DFT results

- O vacancy in the vicinity of the a-SiO$_{2}$/a-HfO$_{2}$ interface (model no. 2), 1.2 Å into the amorphous SiO2 from interface 1, total charge 0, reaction: Si-Si + H2 → Si-H + H-Si: r²SCAN + harmonic transition-state theory (remark: one path at one site in one model; an end point may not be fully relaxed; may include a change elsewhere in the stack; the products have a lower arrangement; only H's modes are counted; no tunnelling; not checked against measurements) kinetic isotope effect on the reverse rate constant, k$_{H}$/k$_{D}$, at 125 °C 2.6, kinetic isotope effect on the reverse rate constant, k$_{H}$/k$_{D}$, at 400 °C 1.9